Computed values

DFT (r2SCAN) run on Y4CPSe2 (#10) finished: centre of gravity of the occupied Se 4p states with respect to the Fermi energy = -4.33 eV